Simulation summary

r2SCAN+rVV10 gives the (010) surface of KBaCuTeO6 [Imm2] a valence band maximum below the vacuum level of 5.79 eV.
r²SCAN gives Ni4GaSi7 (nickel gallium silicide) [R3m] a net magnetic moment μ of 0.00 Bohr magnetons per atom.
r2SCAN+rVV10 gives weberite-type La3TaO7 a rigidity modulus of 76 GPa and a Young's modulus E of 195 GPa.
r2SCAN+rVV10 predicts that InAl7Sb8 [Pmn21] has a V/N of 29.8 A^3/atom.